compound, symmetry, system, theory, remark, result
AlB7N8, Cm, at 2 GPa, vdW-DF-C09, doubtful, orientationally averaged effective hole mass (harmonic average) 1.080 m_e
MgZnSSe, P3m1, at 6 GPa, PBEsol+U, -, orientationally averaged effective hole mass (harmonic average) 0.471 m_e
Cd4ZnHgTe6, Pm, "+2.25% uniaxial strain along [010], other dimensions held", DFT (r2SCAN), -, orientationally averaged effective hole mass (harmonic average) 0.179 m_e; E_strain 3.087 meV/atom; axial stress under uniaxial loading (tensile positive) 1.401 GPa
SnSiO4, F-43m, -, DFT (PBEsol), doubtful, orientationally averaged effective hole mass (harmonic average) 2.162 m_e